First-principles data

An O atom (neighbours Zn at 1.84 Å (which has 3 O), Ga at 1.89 Å (5 O), Zn at 1.92 Å (4 O)) in amorphous phase of InGaZnO4 (270 K/ps quench) (defect-free, melt-quenched sample 2, broadened by 1 eV, energy scale aligned to the experimental peak of ZnO) was studied in r²SCAN with half a core hole (remark: not checked against measurements; a learned potential made the glass), where its X-ray absorption cross-section σ at O K-edge peak 1 of 4 equals 1.09 Mb, its cross section at the 2nd of 4 maxima in the O K-edge NEXAFS equals 0.69 Mb, its O K-edge absorption cross section at the 3rd of 4 peaks equals 0.74 Mb and its photoabsorption cross-section σ at O K-edge peak 4 of 4 equals 0.71 Mb.
Within ωB97M-V//ωB97X-D3(BJ), the gas-phase dissociation GeCl2Br2 → GeClBr2 + Cl (remark: not checked against measurements) is found to have a bond dissociation energy (BDE) at 0 K of 3.68 eV.
Within PBEsol ΔSCF on r²SCAN+rVV10 geometries, a surface O atom (bonded to Ge, and to Hf of the adsorbate; level with the adsorbate-free surface's top heavy atom) beside the adsorbed product of the step O-H* + Hf(NMe2)4 → O-Hf(NMe2)3* + HNMe2 on (OH + H)/Ge(100)-(2×1) (one pair per dimer, all OH on one side of the row) (coverage 0.78 × 10¹⁴ cm⁻²) (remark: its lab check passed, but had no case like this; the product may have lower forms) is found to have an O 1s core-electron binding energy (CEBE) from the adsorbate-free substrate's vacuum level on a scale anchored to one measured line of 534.95 eV.
An O atom (in O4Ru; bonded to Ru; one of 2 alike) of reacted RuO4 (turned into CH3O4Ru (with CH3 from the slab, on Si)) on amorphous SiO2 with 4.1 Si-CH3 per nm² (coverage 0.69 per nm²) was studied in r²SCAN ΔSCF on r²SCAN+rVV10 geometries (remark: not checked against measurements; one small patch, and a learned potential made the glass; other products may be lower; less sure, as electrons probably drifted into a level that the hole pulls down), where its O 1s core-level shift (CLS) from the line of O bound to Ru in gas-phase RuO4 equals -2.31 eV and its final-state relaxation contribution to the O 1s chemical shift from oxygen bonded to ruthenium in the free RuO4 molecule equals -1.17 eV.
A substitutional C impurity at the O site (CO) in monoclinic HfO2 (P21/c) (on O bonded to 3 Hf at 2.08 Å on average, magnetization 0 μB per cell at charge +2 and 1 μB per cell at charge +1, not the lowest-energy form at charge +2) was studied in HISS (remark: one charge is never the lowest (negative U); the spin is unsure; a lower electronic state was found; the host also self-traps holes; such values missed their lab check), where its vertical emission energy for radiative hole capture at charge state +1 equals 1.96 eV and its vertical absorption energy for exciting a valence band electron to the defect at charge +2 equals 4.60 eV.
Within RPBE-D3//r²SCAN+rVV10, aniline adsorbed on bare AlN(10-10) (not dissociated, surface concentration 1.08E14 cm-2) (remark: not checked against measurements) is found to have an energy of adsorption, negative when adsorption is favorable of -2.11 eV.
Hf-alloyed anatase TiO2 with 1 Hf on the Ti sublattice per 8 formula units ((101)-oriented film under -2% biaxial strain, space group Cm) was studied in LDA (remark: not checked against measurements), where its strain energy referenced to the fully relaxed, stress-free cell equals 22.8 meV per formula unit and its mean in-plane stress σ_∥ (tension positive) equals -5.2 GPa.
the reaction Ru(dmbd)(CO)3(g) + 3 HCHO(g) → Ru(s) + CH3CCH(g) + 3 C2H4(g) + 3 CO2(g) (dmbd: 2,3-dimethylbutadiene) was studied in RPBE//rev-vdW-DF2 (remark: this method missed its lab check, putting depositions too far uphill), where its ΔE_elec of reaction equals -1.00 eV, its Gibbs free energy change at 200 °C for gaseous reactants and products each at 1 bar equals -2.99 eV, its Gibbs free energy change at 300 °C for gaseous reactants and products each at 1 bar equals -3.39 eV and its Gibbs free energy change at 400 °C for gaseous reactants and products each at 1 bar equals -3.78 eV.
Within r2SCAN, near-interface oxygen vacancy in a-ZrO2/a-Al2O3 (mixed Al/Zr coordination (1 Al, 2 Zr), 0.1 Å inside a-Al2O3 from interface 1) (remark: one site in one model; a metastable level in HSE06; the glass itself may hold the carrier; a nearby site is lower; a lower state of another sort isn't counted; the same calculation in HSE06 missed its lab check) is found to have an ε(0/-1) − E_VBM, a-ZrO2 of 3.66 eV.
Ga-site Zn in free-standing GaS single layer was studied in r²SCAN+rVV10 (remark: a lower bound, as the guest's own compounds aren't counted; not checked against measurements), where its neutral-state formation energy at Ga-rich chemical potentials, with hexagonal close-packed zinc as the Zn source equals 1.01 eV and its neutral-state formation energy at S-rich chemical potentials, with hexagonal close-packed zinc as the Zn source equals -0.45 eV.
Within B2GP-PLYP-D3(BJ)//ωB97X-D3(BJ), gaseous Hf(O)H2 (name: dihydridooxohafnium) (remark: not checked against measurements) is found to have a vertical IE of 10.23 eV, an IE_ad (rearranged cation structure) of 7.45 eV, an E(neutral) − E(anion) with both at the neutral equilibrium geometry of 1.34 eV, an AEA of 1.41 eV and a vertical detachment energy of the anion of 1.49 eV.
Zn in place of one Si atom 2.1 Å below the Sc-terminated ScSi(010) surface (axes c < a < b) was studied in BEEF-vdW on rescaled rev-vdW-DF2 geometries (remark: the same calculation in rev-vdW-DF2 missed its lab check on pure metals; run without spin, though it may be magnetic), where its Zn_Si defect formation energy with chemical potentials from solid Zn and solid Si equals 0.94 eV.
gaseous RhCl2(OH) (name: dichloro(hydroxo)rhodium) was studied in r²SCAN-D4//ωB97X-D3(BJ) (remark: not checked against measurements), where its vertical detachment energy of the anion equals 3.44 eV.
Within TASK on r²SCAN geometries, InAs (F-43m) with Se on 1.56% of the As sites (2.8×10²⁰ cm⁻³) (periodic array of neutral dopants, at the undoped r2SCAN+rVV10 lattice, no spin-orbit coupling) (remark: not checked against measurements) is found to have a scattering potential of the dopant for conduction electrons (product of cell volume and r.m.s. matrix element, wave vector change 0.45 Å⁻¹, 1.25 eV from the band edge) of 74 eV Å³.
Within r²SCAN-D4//ωB97X-D3(BJ), the gas-phase oxidative addition Mo(CH2CHCH2)Cp(CO) + H2 → MoH2(CH2CHCH2)Cp(CO) (remark: the same calculation in ωB97M-V missed its lab check on transition metals' reaction enthalpies) is found to have an enthalpy change of the reaction at 298 K of -97.8 kJ mol⁻¹.
a single Ir adatom on W(110) under 1.5% of biaxial compression was studied in PBEsol (remark: not checked against measurements), where its surface migration energy by the hopping mechanism, easiest direction equals 0.933 eV.